First-principles data

Q: What does r2SCAN+rVV10 give for Ca35NbN12Te18(1-10) surface (space group No. 1)?
A: The E_surf is 0.85 J/m^2.

Q: What does r2SCAN give for Sc4O(11-1) surface (space group No. 10)?
A: The E_surf is 1.19 J/m^2.

Q: What does r2SCAN+rVV10 give for Rb2Pb2Te3(021) surface (space group No. 15)?
A: The E_surf is 0.27 J/m^2.

Q: What does r2SCAN give for the (100) surface of Ca2SiS4 (space group Pnma)?
A: The E_surf is 0.60 J/m^2.

Q: What does r2SCAN give for Ni2Ir(011) surface (space group No. 71)?
A: The E_surf is 2.43 J/m^2.

Q: What does r2SCAN give for the (11-1) surface of Pd5Te2 (space group C2/m) (remark: perhaps lowered by a distortion)?
A: The E_surf is 0.70 J/m^2.

Q: What does r2SCAN give for rutile-type silica(110) surface?
A: The E_surf is 1.43 J/m^2.
Experiment gives SiO2 (phase not stated) a mean surface energy of 0.307 J/m² (silica).

Task: estimate the r2SCAN+rVV10 result for Ge2TeSe(10-2) surface (space group No. 6).
Answer: E_surf 0.32 J/m^2

Q: What does r2SCAN give for GdPdZn(20-21) surface (space group No. 189)?
A: The E_surf is 1.18 J/m^2.

Q: What does r2SCAN give for Ba3AlO5(010) surface (space group No. 62)?
A: The E_surf is 0.59 J/m^2.

Q: What does r2SCAN+rVV10 give for Ca3Ga2P4(010) surface (space group No. 15)?
A: The E_surf is 0.83 J/m^2.

Q: What does r2SCAN give for a (10-2) slab of barium tellurate (BaTeO4) (space group No. 14)?
A: The E_surf is 0.60 J/m^2.

Q: What does r2SCAN give for the (100) surface of ScTi2N (space group Cmmm)?
A: The E_surf is 1.66 J/m^2.

Task: estimate the r2SCAN+rVV10 result for ScVGe(001) surface (space group No. 139).
Answer: E_surf 1.16 J/m^2

Task: estimate the r2SCAN result for BaPb(BO3)2(01-12) surface (space group No. 148).
Answer: E_surf 0.66 J/m^2

Q: What does r2SCAN give for VCuAl2(111) surface (space group No. 123)?
A: The E_surf is 1.73 J/m^2.

Task: estimate the r2SCAN result for Ta4CoBe(332) surface (space group No. 97) (spin-unpolarized).
Answer: E_surf 2.83 J/m^2

Q: What does r2SCAN give for Sc2WO6(100) surface (space group No. 136)?
A: The E_surf is 1.14 J/m^2.

Task: estimate the r2SCAN result for the (112) surface of LiCa2FeN2 (space group P42/mnm).
Answer: E_surf 1.07 J/m^2

Task: estimate the r2SCAN result for Li2NiSi(111) surface (space group No. 216) (spin-unpolarized).
Answer: E_surf 0.79 J/m^2

Q: What does r2SCAN give for the (10-10) surface of PdTl (space group P63/mmc)?
A: The E_surf is 0.69 J/m^2.

Task: estimate the r2SCAN result for the (001) surface of LiNiSnO4 (space group Imma) (remark: may be polar).
Answer: E_surf 1.13 J/m^2

Task: estimate the r2SCAN+rVV10 result for the (210) surface of MoAl31Bi16Sb16 (space group C2) (remark: may be polar).
Answer: E_surf 0.66 J/m^2

Task: estimate the r2SCAN result for the (110) surface of LiPdAl2 (space group Fm-3m).
Answer: E_surf 1.17 J/m^2

Task: estimate the r2SCAN result for the (001) surface of Sc5SiSe5 (space group C2/m).
Answer: E_surf 0.72 J/m^2

Task: estimate the r2SCAN result for Ni5Pd7(30-2) surface (space group No. 12).
Answer: E_surf 1.62 J/m^2

Task: estimate the r2SCAN result for the (11-26) surface of HgCd4S5 (space group R3m) (remark: perhaps lowered by a distortion).
Answer: E_surf 0.57 J/m^2

Q: What does r2SCAN give for the (11-22) surface of HfBe2 (space group P6/mmm)?
A: The E_surf is 2.33 J/m^2.

Task: estimate the r2SCAN result for a (120) slab of lanthanum orthoferrite (LaFeO3).
Answer: E_surf 1.24 J/m^2

Q: What does r2SCAN+rVV10 give for Y3Pd2(21-31) surface (space group No. 148)?
A: The E_surf is 1.25 J/m^2.

Task: estimate the r2SCAN result for MgPt6Cu(110) surface (space group No. 225).
Answer: E_surf 1.84 J/m^2

Q: What does r2SCAN give for CsBeAsO4(210) surface (space group No. 33)?
A: The E_surf is 0.47 J/m^2.